First-principles data

At the PBEsol level, H impurity at the (20-21) symmetric tilt boundary with [1-210] tilt axis in hexagonal close-packed Ru (one solute atom per 0.72 nm²) (remark: the same calculation in r2SCAN missed its lab check) shows a solute trapping energy at the most stable trap site relative to an interstitial site in bulk Ru, negative if trapped of -0.27 eV.